β-Si3N4(0001) slab terminated by 6.0 NH2 and 6.0 NH per square nanometer of surface, surface N atom (bonded to 2 H, and to C of the adsorbate; accepting an H bond from N; 0.7 Å above the adsorbate-free surface's top heavy atom) beside reacted W(CO)6 (turned into C6H2NO6W (with NH2 from the slab, on Si)), 0.67 nm⁻² coverage; r2SCAN ΔSCF on r2SCAN+rVV10 geometries (remark: its lab check passed, but had no case like this; other products may be lower); nitrogen 1s ionisation energy referred to the adsorbate-free surface's vacuum level after calibration against a single measured line: 403.73 eV; N 1s core-level shift with respect to the substrate line: 3.31 eV; initial-state component of the N 1s binding energy shift with respect to the substrate line: 2.73 eV; final-state component of the N 1s CLS (referenced to the substrate line): 0.58 eV